crystal	space group	case	method	remark	result
VW3N4	Pmm2	Bi substituting for W (site 1 of 3), 1 in 12	LDA	-	N(E) within ~0.4 eV of EF 0.471 states/eV per atom
GaZn2Ir4Ti	P4/mmm	point defect Va_Ga^×, 32-atom host supercell	r2SCAN+SOC	-	N(E) within ~0.4 eV of EF 0.363 states/eV per atom
Al2GaN2As	P1	point defect Va_As^× (site 1 of 2), 24-atom host supercell	HSE06	-	N(E) within ~0.4 eV of EF 0.107 states/eV per atom
RuMoNb2	Fm-3m	point defect N_i^×, 32-atom host supercell	r2SCAN+D3(BJ)+SOC	-	N(E) within ~0.4 eV of EF 0.454 states/eV per atom
half-Heusler PtTmSb	-	-	PBEsol	-	N(E) within ~0.4 eV of EF 2.478 states/eV per atom; spin polarization ratio near the Fermi energy -82.53 %; largest single-site spin moment (m_max) 1.526 μ_B
W4NbZr	F-43m	-	SCAN	-	N(E) within ~0.4 eV of EF 0.562 states/eV per atom
Ti8C4NO3	R-3m	point defect Va_Ti^× (next to 3 C, 1 N and 2 O), 32-atom host supercell	r2SCAN+D3(BJ)	-	N(E) within ~0.4 eV of EF 0.333 states/eV per atom
Co4CaP2	P4_2/mnm	point defect Zr_Ca, 1 of 4 replaced	HISS	doubtful: this method may have relaxed the cell to another structure than the given one	N(E) within ~0.4 eV of EF 0.324 states/eV per atom